At the PBE0-D3(BJ)//ωB97X-D3(BJ) level, the gas-phase dissociative electron attachment e⁻ + Si(CH2tBu)Cl3 → SiCl3⁻ + CH2tBu (remark: not checked against measurements) shows a minimum energy thermochemically required for the reaction at 0 K of 0.90 eV.